Crystal & Space group & Method & Remark & Result \\
\hline
intermetallic PtCu$_2$Al$_2$ & No. 8 & DFT-PBEsol & without LO-TO splitting & highest optical phonon frequency at Γ 363 cm-1 \\
Al$_4$NP$_2$As & No. 8 & N12 & - & atomic volume 17.3 Å³/atom \\